Simulation summary

At the DFT-r2SCAN level, MgAg2GeSe4 (space group C2) shows a conduction-band effective mass of 0.13 m_e.
At the DFT-r2SCAN level, chalcopyrite copper indium diselenide shows a calculated ε(lowest unoccupied) − ε(highest occupied) of 0.028 eV.
According to DFT-HSE06, a (0 1 0)-oriented Ge2Si5C surface (space group Cm) (5.5 Å slab) (remark: doubtful: it includes the strain energy of another functional's geometry) has an E_surf of 1.1 J/m2.
At the DFT-r2SCAN level, La substituting for Y in YNi3Si2 (space group P63/mmc) (16.7% La) shows a lattice parameter along the a axis of 3.918 Å, a lattice parameter c of 13.00 Å, an average distance from the impurity site to the 14 nearest atoms of 3.139 Å and a volume change per atom of 1.444 %.
According to SevenNet-0 (machine-learned potential), a neutral F self-interstitial (F_i) in Sr5Pb3F (space group Fmmm) (36-atom supercell, referenced to the pure elements) has a defect formation enthalpy ΔH_f of -4.7 eV.
According to DFT-HSE06, a (10-11)-oriented Co2AgSn4 surface (space group R-3m) (3.6 Å slab) (remark: doubtful: it includes the strain energy of another functional's geometry) has an E_surf of 0.9 J/m2.
According to DFT-PBEsol, a neutral Pt vacancy defect (Vac_Pt) (5-fold site) in Ca2Pt3PdSi4 (space group C222) (30-atom supercell) has an electronic DOS in a window of about ±0.4 eV centered on the Fermi energy of 0.438 states/eV per atom.
According to PET-OMat-S (machine-learned potential), BaMnCoP2 (space group I-4m2) has a lowest zone-center optical phonon frequency (negative if imaginary) of 85.99 cm^-1.
According to PET-OMat-S (machine-learned potential), a Ga-for-Al substitution (Ga_Al) in BaLaAl2Ge2 (space group P-3m1) (substitution level 1/8) has a substitution energy E_sub of -0.2 eV.
At the PET-MAD-S 1.6 (machine-learned potential) level, lithium aluminum disulfide (space group I-42d) shows a bulk modulus B of 47 GPa.
At the DFT-HSE06 level, neutral antisite La on the In sublattice (La_In) (12-fold site) in LaAuIn5 (space group P4/mmm) (28-atom supercell) shows an electronic DOS in a window of about ±0.4 eV centered on the Fermi energy of 0.355 states/eV per atom.
At the DFT-r2SCAN level, a (1 0 0)-oriented BaCuBSe3 surface (space group C2/m) (5.1 Å slab) shows a valence band maximum below the vacuum level of 4.1 eV.